Computed values

| Formula | Case | Functional | Remark | Result |
|---|---|---|---|---|
| gaseous HfCl4(OH2) | name: aquatetrachlorohafnium | B2GP-PLYP-D3(BJ)//ωB97X-D3(BJ) | not checked against measurements | vertical IP 11.25 eV; AIE 10.18 eV; vertical first electron affinity 0.24 eV; adiabatic electron affinity (EA_a) 0.83 eV; anion VDE 1.90 eV |
| a-SiO₂ (4.1 OH/nm²) | reaction [C2H2N3]* + HfCl4 → Cl* + [C2H2N3]HfCl3 at a full inhibitor layer of 1,2,4-triazole (bound by triazole + OH* → C2H2N3* + H2O; 3.4 per nm²), 1.45 nm² supercell, gas pressure 10 Pa | transition-state theory on rev-vdW-DF2//r2SCAN+rVV10 | not checked against measurements; an unconfirmed saddle; one patch of a glass that a learned potential made; the slab has a lower form; with estimated vibrations | Arrhenius activation energy of the reaction from the adsorbed state at 250 °C 1.81 eV; lg(k/s⁻¹) for the reaction starting from the adsorbed state, 250 °C -4.3; log10(k_rev/s⁻¹) at 250 °C 3.3; log10 of the reaction probability per impingement at T = 250 °C -9.3 |
| a-HfO₂ (6.7 OH/nm²) | reaction O-H* + HfCp(NMe2)3 → O-Hf(C5H5)(NMe2)2* + HNMe2 (HfCp(NMe2)3 = (cyclopentadienyl)tris(dimethylamido)hafnium) at a full inhibitor layer of iodoethane (bound by EtI → C2H5* + I*; 1.7 per nm²), 1.19 nm² periodic slab model | HSE06-D3(BJ)//r2SCAN+rVV10 | not checked against measurements; one patch of a glass that a learned potential made | overall energy change of reaction from isolated reactants to isolated products -1.17 eV |
| amorphous oxide with a metal composition of In:Ga:Zn = 5:1:3 | Zn atom (bonded to 4 O; 2.76 Å from the defect) at interstitial H (charge -1; as H on metal; nearest metals In at 1.8 Å, Zn at 1.9 Å, In at 2.7 Å, Zn at 2.8 Å and Zn at 3.6 Å) | LAK on r2SCAN geometries | such values missed their lab check; a learned potential made the glass; usually not the lowest form at this charge; the sign means little, as η is near 1 | ⁶⁷Zn quadrupolar coupling constant C_Q -26.0 MHz |